Compound  Symmetry  Method  Result
In4Pd4Sr3  I-43m  r2SCAN meta-GGA  number of electrons in occupied 4d states per Pd atom 9.4; occupied Pd 4d band center relative to the Fermi level -3.09 eV; number of electrons in occupied 5s states per In atom 1.4; occupied In 5s band center relative to the Fermi level -5.60 eV; number of electrons in occupied 5p states per In atom 2.4; occupied In 5p band center relative to the Fermi level -2.11 eV
YAgOTe  P4/nmm  r2SCAN meta-GGA  number of electrons in occupied 4d states per Ag atom 9.9; silver 4d band centre (filled states only, valence band top at zero) -4.48 eV; number of electrons in occupied 4d states per Y atom 1.4; yttrium 4d band centre (filled states only, valence band top at zero) -4.26 eV; number of electrons in occupied 2p states per O atom 4.9; oxygen 2p band centre (filled states only, valence band top at zero) -4.20 eV
SrCd2Br6·8H2O  P21212  r2SCAN+rVV10  number of electrons in occupied 4p states per Br atom 5.6; bromine 4p band centre (filled states only, valence band top at zero) -1.15 eV
La7Rh5In6Ge3  P-6  r2SCAN meta-GGA  number of electrons in occupied 5d states per La atom 2.1; occupied La 5d band center relative to the Fermi level -2.16 eV; number of electrons in occupied 4f states per La atom 0.2; occupied La 4f band center relative to the Fermi level -1.42 eV; number of electrons in occupied 4d states per Rh atom 8.4; occupied Rh 4d band center relative to the Fermi level -2.19 eV
BaSrCu4  Immm  r2SCAN meta-GGA  number of electrons in occupied 5p states per Ba atom 6.0; occupied Ba 5p band center relative to the Fermi level -13.77 eV; number of electrons in occupied 3d states per Cu atom 9.9; occupied Cu 3d band center relative to the Fermi level -2.93 eV
Ga3NiTi2  Pmm2  r2SCAN meta-GGA  number of electrons in occupied 4p states per Ga atom 2.4; occupied Ga 4p band center relative to the Fermi level -3.82 eV
YCa2Te3  Immm  r2SCAN+rVV10  number of electrons in occupied 4d states per Y atom 2.2; number of electrons in occupied 5s states per Te atom 1.8; occupied Te 5s band center relative to the Fermi level -12.55 eV; number of electrons in occupied 5p states per Te atom 5.1; occupied Te 5p band center relative to the Fermi level -4.15 eV
C8H12N6O6  P21/c  r2SCAN+rVV10  number of electrons in occupied 2p states per N atom 4.2; nitrogen 2p band centre (filled states only, valence band top at zero) -5.73 eV
Ga2TlRbCl8  R-3  r2SCAN+rVV10  number of electrons in occupied 4p states per Rb atom 6.0; rubidium 4p band centre (filled states only, valence band top at zero) -8.57 eV; number of electrons in occupied 6s states per Tl atom 2.0; thallium 6s band centre (filled states only, valence band top at zero) -2.32 eV; number of electrons in occupied 6p states per Tl atom 0.6; number of electrons in occupied 4s states per Ga atom 0.8
HfInF6  Fm-3m  r2SCAN meta-GGA  number of electrons in occupied 2p states per F atom 5.5; fluorine 2p band centre (filled states only, valence band top at zero) -6.04 eV
MoWTe2Se2  P3m1  r2SCAN+rVV10  number of electrons in occupied 5d states per W atom 5.1; tungsten 5d band centre (filled states only, valence band top at zero) -2.90 eV; number of electrons in occupied 4d states per Mo atom 5.3; molybdenum 4d band centre (filled states only, valence band top at zero) -2.80 eV; number of electrons in occupied 5s states per Te atom 1.8; tellurium 5s band centre (filled states only, valence band top at zero) -11.37 eV
YCe2K3O6  C2/m  r2SCAN+U  number of electrons in occupied 3p states per K atom 5.9; potassium 3p band centre (filled states only, valence band top at zero) -15.24 eV; number of electrons in occupied 5d states per Ce atom 1.2; cerium 5d band centre (filled states only, valence band top at zero) -4.47 eV; number of electrons in occupied 4f states per Ce atom 1.2; cerium 4f band centre (filled states only, valence band top at zero) -0.44 eV
Ga3Au2IrZrHf2  Amm2  r2SCAN meta-GGA  number of electrons in occupied 5d states per Hf atom 2.9; occupied Hf 5d band center relative to the Fermi level -2.57 eV; number of electrons in occupied 4d states per Zr atom 3.0; occupied Zr 4d band center relative to the Fermi level -2.30 eV; number of electrons in occupied 5d states per Ir atom 8.0; occupied Ir 5d band center relative to the Fermi level -3.21 eV
Cu2Rh3La  P6/mmm  r2SCAN meta-GGA  number of electrons in occupied 3d states per Cu atom 9.6; occupied Cu 3d band center relative to the Fermi level -3.10 eV
Pa3ScRb4Te8  R-3m  r2SCAN+rVV10  number of electrons in occupied 4p states per Rb atom 6.0; rubidium 4p band centre (filled states only, valence band top at zero) -12.72 eV; number of electrons in occupied 3d states per Sc atom 1.7; scandium 3d band centre (filled states only, valence band top at zero) -3.02 eV; number of electrons in occupied 6d states per Pa atom 2.6; number of electrons in occupied 5f states per Pa atom 1.9
Na3K2CsBr6  C2/m  r2SCAN+rVV10  number of electrons in occupied 5p states per Cs atom 6.0; cesium 5p band centre (filled states only, valence band top at zero) -6.40 eV; number of electrons in occupied 3p states per K atom 6.0; potassium 3p band centre (filled states only, valence band top at zero) -11.77 eV; number of electrons in occupied 4p states per Br atom 5.8; bromine 4p band centre (filled states only, valence band top at zero) -0.70 eV